Simulation summary

PET-OMat-S (machine-learned potential) gives a neutral vacant Sn site (site 2 of 4) in Sn4Ge2STe5 (P3m1) (36-atom cell, from the pure elements) a formation energy E_f of 0.5 eV.
r2SCAN meta-GGA gives PtNiSb4 (P2/m) an atomic volume of 23 Å^3/atom.
SevenNet-0 (machine-learned potential) predicts that SrIr4Ga2Ge4 (I-42m) has an elastic modulus C44 of 32.11 GPa, an isotropic Poisson ratio (VRH) of 0.402, a vL (polycrystal) of 4.141 km/s, a transverse wave speed cT in a polycrystalline solid of 1.675 km/s and a Debye temperature derived from elastic moduli of 212.5 K.
HSE06 hybrid DFT predicts that a Mg substitutional on Ge in germanium disulfide (GeS2) (I-42d) (1 in 10) (remark: doubtful: it includes the strain energy of another functional's geometry) has an energy of substitution of 1.6 eV.
DFT (PBEsol) predicts that the (11-20) facet of yttrium fluoroselenide (YSeF) (P6_3/mmc) (5.9 Å film) has a surface energy γ of 0.9 J/m2.
HISS predicts that Ba2Mg2Ga (C2/c) has a DOS near EF (about ±0.2 eV) of 0.493 states/eV per atom.
DFT (PBEsol) gives Ti4Ir3 (P-1) a lowest zone-center optical phonon frequency (negative if imaginary) of 74.07 cm⁻¹.
MS-B86bl gives ScTi3Fe8 (R3m) (remark: doubtful) a DOS near EF (about ±0.4 eV) of 0.720 states/eV per atom, a DOS spin polarization near EF of -12.01 % and a largest on-site spin moment of 2.213 Bohr magnetons.
r2SCAN meta-GGA predicts that a Na substitutional on Zr in ZrTa3Nb4 (P4/mmm) (1 in 4) (remark: doubtful) has an energy of substitution of 2.6 eV.
r2SCAN+rVV10 predicts that an Ag substitutional on Ir (site 1 of 2) in W2Ir3Co3 (Amm2) (1 in 12) has a DOS near EF (about ±0.4 eV) of 0.551 states/eV per atom, a DOS spin polarization near EF of 7.91 %, a net spin magnetisation per cell of 12.71 Bohr magnetons and a largest on-site spin moment of 1.559 Bohr magnetons.
PET-MAD-S 1.6 (machine-learned potential) gives Ti5Ru3 (P4/mmm) an elastic modulus C44 of 74.43 GPa, an isotropic Poisson ratio (VRH) of 0.259, a vL (polycrystal) of 5.723 km/s, a transverse wave speed cT in a polycrystalline solid of 3.262 km/s and a Debye temperature derived from elastic moduli of 436.0 K.
r2SCAN meta-GGA predicts that Ba3LaO4(010) (C2/m) (7.5 Å film) has a workfunction of 2.8 eV.
DFT (PBEsol) predicts that Ni3GeSe4(100) (I-42m) (13.4 Å film) has a workfunction of 4.7 eV.
r2SCAN meta-GGA predicts that a neutral vacant La site (13-fold site) in La4Ni3Sb8 (P-4m2) (30-atom cell) has a DOS near EF (about ±0.4 eV) of 0.563 states/eV per atom.
PET-OMat-S (machine-learned potential) predicts that Mn5Si(10-10) (P-62m) (14.7 Å film) has a surface energy γ of 2.7 J/m2.
r2SCAN meta-GGA gives a neutral Fe vacancy (site 1 of 3) in Fe3Co (Cmmm) (32-atom cell) a DOS near EF (about ±0.4 eV) of 0.481 states/eV per atom, a DOS spin polarization near EF of -46.92 %, a net spin magnetisation per cell of 76.33 Bohr magnetons and a largest on-site spin moment of 2.912 Bohr magnetons.
r2SCAN+SOC gives a Zr substitutional on Nb in Ti2NbMo5 (I4/mmm) (1 in 4) a DOS near EF (about ±0.4 eV) of 1.023 states/eV per atom.
WC gives Mg3PtAu2(110) (P4/mmm) (4.5 Å film) a calculated band-gap energy of 0.0 eV.
optB88-vdW predicts that CrB-type niobium monoboride(100) (9.8 Å film) (remark: doubtful: it includes the strain energy of another functional's geometry) has a surface energy γ of 3.9 J/m2.
HSE06 hybrid DFT gives the (11-20) surface of BaZn2Sb2 (P-3m1) (9.1 Å film) a calculated direct band gap of 1.413 eV.
r2SCAN meta-GGA gives AuCu(110) (Pm-3m) (6.5 Å film) a surface energy γ of 1.2 J/m2.
HISS+SOC gives AuSnInSe3(010) (Cmcm) (13.9 Å film) a calculated direct band gap of 1.895 eV.
r2SCAN meta-GGA predicts that the (010) facet of cesium selenide (Cs2Se) (Fdd2) (4.8 Å film) has an electron affinity of 0.7 eV.
DFT (PBEsol) gives LaAg5Zn7(100) (C2) (4.6 Å film) a DOS near EF (about ±0.2 eV) of 0.556 states/eV per atom.